Task: estimate the PBEsol result for the (001) surface of Y₃Fe₄Ga₄ (space group #217) (d_slab = 7.3 Å).
Answer: nearest-neighbor distance averaged over all atoms 2.489 Å, vertical distance between the film's topmost and bottommost nuclei 6.479 Å and minimum atomic pair distance r_min 2.214 Å

Q: What does r2SCAN give for the (101) surface of Mn2Pd3 (space group I4/mmm) (9.0 Å film) (remark: not the ground state)?
A: The nearest-neighbor distance averaged over all atoms is 2.599 Å, the vertical distance between the film's topmost and bottommost nuclei is 8.123 Å and the minimum atomic pair distance r_min is 2.549 Å.

Q: What does PBEsol give for a (110) surface slab of Mg₃PdZn (thickness: approx. 9 Å, indexing: ordered cell, substitution: Cd for outermost Mg)?
A: The nearest-neighbor distance averaged over all atoms is 2.704 Å, the thickness excluding van der Waals radii is 7.336 Å and the shortest interatomic distance between a substituted site and the remainder of the film is 2.791 Å.

Q: What does r2SCAN give for the (101̄0) surface of Mg₃La₃PdIn₂ (space group #189) (d_slab = 19.8 Å)?
A: The nearest-neighbor distance averaged over all atoms is 3.000 Å, the vertical distance between the film's topmost and bottommost nuclei is 18.43 Å and the minimum atomic pair distance r_min is 2.911 Å.

Q: What does PBEsol give for the (101̄0) surface of TaFeGe (space group #189) (d_slab = 10.7 Å)?
A: The nearest-neighbor distance averaged over all atoms is 2.446 Å, the vertical distance between the film's topmost and bottommost nuclei is 9.623 Å and the minimum atomic pair distance r_min is 2.309 Å.

Task: estimate the HSE06 result for the (11-20) surface of Hf2CN4 (space group P-3m1) (5.3 Å film).
Answer: nearest-neighbor distance averaged over all atoms 1.697 Å, vertical distance between the film's topmost and bottommost nuclei 4.412 Å and minimum atomic pair distance r_min 1.224 Å

Task: estimate the HSE06 result for the (110) surface of InGa2AlSe6 (space group C2/c) (8.4 Å film).
Answer: nearest-neighbor distance averaged over all atoms 2.372 Å, vertical distance between the film's topmost and bottommost nuclei 8.252 Å and minimum atomic pair distance r_min 2.294 Å

Task: estimate the PBEsol result for the (110) surface of Cs₂Rh₂NiS₄ (space group #69) (d_slab = 7.6 Å).
Answer: nearest-neighbor distance averaged over all atoms 2.487 Å, vertical distance between the film's topmost and bottommost nuclei 6.283 Å and minimum atomic pair distance r_min 2.173 Å